1. gaseous RuCl2(CO), name: carbonyldichlororuthenium: ωB97X-D3(BJ) distance from the ruthenium centre to a ligand chlorine atom 2.250 angstrom, ruthenium–carbon distance 1.816 angstrom, angle C-Ru-Cl 97 °, chlorine–ruthenium–chlorine angle 165 °